Computed values

In2Ga4TeS3Se2 (Cm)
functional: MACE-MPA-0+D3(BJ) (machine-learned potential)
energy of formation: -0.51 eV/atom

Ta2NbCN2 (Pm)
functional: GGA-PBEsol
remark: without LO-TO splitting
top optical phonon: 741 cm-1

zinc hafnium nitride (ZnHfN₂) (P3m1), under 5 GPa
functional: QSGW
theoretical band gap: 3.74 eV

ordered AgGaSe₀.₅Te₁.₅ (C2)
functional: HSE
highest zone-centre vibration of the computed cell: 223.3 cm⁻¹

copper zinc antimonide (Cu₃Zn₂Sb) (P-3m1)
functional: LDA
density of states within about 0.2 eV of the Fermi level: 0.305 states/eV per atom

inverse perovskite Ca₃OSn
functional: HSE
lowest optical phonon at the zone centre (negative if imaginary): 114.1 cm⁻¹

ordered GaTe₀.₅S₀.₅ (P-3m1), +6.75% [1-100]/[0001] shear strain
functional: rVV10
energy relative to the unstrained cell: 2.402 meV/atom
shear stress: 0.057 GPa

silver strontium tin chloride (Ag₂SrSnCl₆) (R3)
functional: GGA-PBEsol
volume: 26.5 Å³/atom

cobalt manganese chromium selenide (CoMnCr₄Se₈) (F-43m)
functional: GGA-PBEsol
remark: not the ground state
energy of formation: -0.37 eV/atom

ScIrCo₄ intermetallic (F-43m)
functional: r2SCAN+rVV10
volume: 12.6 Å³/atom

CuIrS₄Si (Imma)
functional: GGA-PBEsol
bulk modulus: 122 GPa

zirconium platinum sulfide (Zr₂PtS₆) (P-3m1), uniaxially strained by +3% along [1-100]
functional: r2SCAN+D3(BJ)
lowest optical phonon at the zone centre (negative if imaginary): 26.72 cm⁻¹

ordered Rb₂NaP₀.₅As₀.₅ (P-6m2)
functional: GGA-PBEsol
elastic constant C33: 19.47 GPa
elastic constant C44: 9.73 GPa
Poisson's ratio (Hill average): 0.251
longitudinal speed of sound in a polycrystal: 3.011 km/s
transverse speed of sound in a polycrystal: 1.737 km/s
elastic Debye temperature: 177.2 K

GeSiO4 (P2221)
functional: DD-PBE0
theoretical band gap: 9.19 eV

Mg2ZnI6 (C2/m), on the lattice of Mg2CdI6
functional: r2SCAN+D4
theoretical smallest direct gap: 2.929 eV

titanium gold carbide (Ti₂AuC) (R3m)
functional: HSE
theoretical band gap: 0.00 eV